Calculated properties

## orthorhombic AlScInN3 [No. 44]
DFT-PBE results
average electron effective mass: 0.53 m_0

## tetragonal LiGaO2 [No. 123], +1.6% [001] uniaxial strain, lateral dimensions fixed
PW91 results
average electron effective mass: 0.19 m_0

## monoclinic ScGaAl4N6 [No. 8]
rev-vdW-DF2 results
average electron effective mass: 0.31 m_0

## rhombohedral ScAlO3 [No. 161], uniaxially strained by +2% along [1-100]
DFT-PBEsol results
remark: doubtful
average electron effective mass: 5.94 m_0